DFT results

compound, space group, theory, remark, magnetic moment [μB/atom]
Ti2PTe2, P-3c1, r2SCAN+rVV10, -, 0.00
Sn26Pd27Ti25, R3, r2SCAN, the magnetic order is undecided, 0.01
BaSe3, P-421m, r2SCAN, -, 0.00
HfPbBi, Fddd, r2SCAN, -, 0.00
AgLiSiS3, P21/c, r2SCAN+rVV10, -, 0.00
SnMg7ScCa, P4/mmm, r2SCAN, -, 0.00
Ag3BiS3, R3c, HSE06, -, 0.00
VNi12CuZn2, P4/mmm, r2SCAN, -, 0.27
TiSi39C40, Cm, OFR2, -, 0.00
PaON, Pnma, optB86b-vdW, -, 0.00
PdSr8, Fm-3m, r2SCAN+rVV10, -, 0.12
AgCu3Lu4, Im-3m, r2SCAN, -, 0.00
ZnCsI3, Cmc21, r2SCAN+rVV10, -, 0.00
ScAg3Sb2S6, R-3, r2SCAN+rVV10, -, 0.00
BaGeO3, Pnma, r2SCAN, -, 0.00
HgCa27C27Se8, P-6m2, B3LYP, -, 0.00
CrB, Cmcm, r2SCAN, -, 0.00
TaHfC2, R-3m, r2SCAN, -, 0.00
VBiCa2O6, Cmc21, HSE06, -, 0.00
Al2TiGe, I4/mmm, r2SCAN, -, 0.00
Nb7V8O32P, P1, r2SCAN+U, the magnetic order is undecided, 0.08
Al2Ba6TeO12, Fmmm, r2SCAN+rVV10, -, 0.00
Zn3BeO4, Pmn21, r2SCAN, -, 0.00
Zr5AgIn3, P63/mcm, r2SCAN, -, 0.00